{"formula": "low-density non-crystalline InGaZnO₄ (mass density 5.24 g/cm³)", "case": "Zn atom (neighbours O at 1.88, 1.89 and 1.91 Å; nearest metal Ga at 3.02 Å; 2.06 Å from the defect) at an O vacancy (charge +1; the missing O was bonded to 2 Ga and 1 Zn; nearest metals Ga at 1.8 Å, Zn at 2.1 Å, Ga at 2.5 Å, In at 3.4 Å and In at 3.7 Å)", "xc": "HSE06 on r2SCAN geometries", "remark": "not checked against measurements; a learned potential made the glass; the isotropic part lacks core polarization; this form is never the stable one in HSE06", "isotropic ⁶⁷Zn hyperfine coupling [MHz]": 8.2, "principal ⁶⁷Zn hyperfine value (smallest in size) [MHz]": 3.8, "principal ⁶⁷Zn hyperfine value (middle in size) [MHz]": 5.1, "principal ⁶⁷Zn hyperfine value (largest in size) [MHz]": 15.5}
{"formula": "In-Ga-Zn oxide (amorphous, 1:3:6 metal atomic ratio)", "case": "Zn atom (neighbours O at 1.87, 1.91, 1.93 and 2.24 Å; nearest metal Zn at 2.94 Å; 4.67 Å from the defect) at an O vacancy (charge +1; the missing O was bonded to 2 Ga and 2 Zn; nearest metals Ga at 1.8 Å, Zn at 2.2 Å, Zn at 2.4 Å, Ga at 3.0 Å and Zn at 3.1 Å)", "xc": "r2SCAN meta-GGA", "remark": "not checked against measurements; a learned potential made the glass; it may ionize in a larger cell; the isotropic part lacks core polarization; this form is never the stable one in HSE06", "isotropic ⁶⁷Zn hyperfine coupling [MHz]": 35.3, "principal ⁶⁷Zn hyperfine value (smallest in size) [MHz]": 34.3, "principal ⁶⁷Zn hyperfine value (middle in size) [MHz]": 34.7, "principal ⁶⁷Zn hyperfine value (largest in size) [MHz]": 37.0}